Computed values

Ga₃Cu₄MgCa₂ in P4̄m2; BLYP; computed band gap E_g: 0.0 eV
Mn₂Sr₂OSe₂F₂ in I4/mmm, alternating spin-up and spin-down (101) planes; BEEF-vdW; net spin moment: 0.0 μB per atom